monoclinic HfO2 (space group No. 14), S-S pair (S_O–S_O), charge +2, on the O site with 3 Hf at 2.04 to 2.14 Å, atom: S with 1 S at 2.07 Å and 5 Hf at 2.42 to 3.32 Å, part of the defect by r2SCAN => Bader charge of S (ground state) -0.65 e